r2SCAN+rVV10 run on HfF4(-111), top Hf atom (originally bonded to 6 F) carrying 1 Me2amd (the surface has 1 F fewer; Me2amd = N,N'-dimethylacetamidinate), 1.78 nm² cell finished: atomic charge of Hf from Bader analysis = 2.79 e, overall QTAIM (Bader) charge of the ligands = -0.45 e, displacement of the Hf atom away from the surface = 0.07 Å, shortest surface bond of the Hf atom = 2.13 Å, residual coordination number of the Hf atom to the surface = 4